Calculations on a neutral Ga-site vacancy (VGa) (next to 1 Ga and 3 P) in Ga3P2As (C2/m) (36-atom cell) with DFT (r2SCAN) yield a mean outward shift of the defect site's first shell of neighbours of 0.022 Å and a largest shift of a host atom of 0.513 Å.